{"formula": "wurtzite Al0.75Sc0.25N with La on 16.7% of the cation sites", "case": "(0001) film at -2% biaxial strain, one quasi-random Al28Sc12La8N48 cell", "xc": "GGA-PBEsol", "remark": "the same calculation in r2SCAN+rVV10 missed its lab check", "electromechanical coupling kt² [%]": 6.8}
{"formula": "an isolated pair of neutral Mn and As atoms", "case": "lowest electronic state found, spin-unrestricted", "xc": "scalar-relativistic ωB97M-V", "remark": "unlike r2SCAN's", "net number of unpaired spins (1.3 Å apart)": 4, "net number of unpaired spins (1.4 Å apart)": 2, "net number of unpaired spins (1.5 Å apart)": 2, "net number of unpaired spins (1.6 Å apart)": 2, "net number of unpaired spins (1.8 Å apart)": 2, "net number of unpaired spins (2.2 Å apart)": 2}
{"formula": "formation of Mo((CH₃)₃CN)* and O* from MoO((CH₃)₃CN)* on the (111) surface of molybdenum", "xc": "harmonic transition-state theory on r2SCAN+rVV10//rev-vdW-DF2", "remark": "the same calculation in rev-vdW-DF2 missed its lab check on barriers", "log10 of the forward rate constant in s⁻¹ (200 °C)": -1.1, "log10 of the forward rate constant in s⁻¹ (300 °C)": 1.4, "log10 of the forward rate constant in s⁻¹ (400 °C)": 3.1, "log10 of the backward rate constant in s⁻¹ (300 °C, per site at unit coverages)": 7.3}
{"formula": "a-InGaZnO₄ (low density, 4.75 g/cc)", "case": "O atom (of a hydroxyl; neighbours In at 2.06 Å (which has 4 O), In at 2.30 Å (5 O); H at 0.968 Å; 0.97 Å from the defect) at interstitial H (charge +1; as a hydroxyl; nearest metals In at 2.6 Å, In at 2.6 Å, Zn at 3.7 Å, Zn at 3.7 Å and Zn at 3.8 Å), 1 eV line broadening, absolute energy scale set by the measured peak of ZnO", "xc": "LAK with a full core hole on r2SCAN geometries", "remark": "not checked against measurements; a learned potential made the glass", "peak cross-section of the O K-edge absorption (1st of 3 peaks) [Mb]": 1.35, "peak cross-section of the O K-edge absorption (2nd of 3 peaks) [Mb]": 0.73, "peak cross-section of the O K-edge absorption (3rd of 3 peaks) [Mb]": 0.52}
{"formula": "amorphous HfO2 with 6.7 OH per nm²", "case": "tetrakis(dimethylamido)hafnium adsorbed on a full inhibitor layer of acetic acid (bound by AcOH + OH* → C2H3O2* + H2O; 6.7 per nm²), 1.19 nm² cell", "xc": "HSE06-D3(BJ)//r2SCAN+rVV10", "remark": "not checked against measurements; one patch of a glass that a learned potential made", "molecular adsorption energy (negative if bound) [eV]": -1.01}
{"formula": "gas-phase reaction PMe2(NCO) → PMe2 + NCO", "xc": "CCSD(T)//PBE0-D3(BJ)", "remark": "not checked against measurements", "bond dissociation enthalpy at 298 K [kJ/mol]": 374.2}
{"formula": "alpha-quartz silicon(IV) oxide", "case": "zirconium-oxygen pair (Zr_Si–Oᵢ), charge +2, spin 1, about C1 symmetry, nucleus: Si with 4 O at 1.56 to 1.91 Å, 2.76 Å from the atom with the most spin", "xc": "PBEsol on HSE06 geometries", "remark": "the isotropic part lacks core polarization", "isotropic ²⁹Si hyperfine coupling a [MHz]": -15.4, "axial ²⁹Si hyperfine coupling b (A∥ = a + 2b) [MHz]": -2.78}
{"formula": "surface-fluorinated β-Ga₂O₃(010), 11.6 F nm⁻²", "case": "reaction Ga(OH)2* + F* → Ga vacancy + GaF(OH)2(g) at a top Ga atom (originally bonded to 3 F and 2 O), surface area of 1.37 nm² per cell", "xc": "ωB97M-V//r2SCAN+rVV10", "remark": "not checked against measurements; the surface is metastable, as it has a lower form", "desorption energy of the etch product [eV]": 5.44}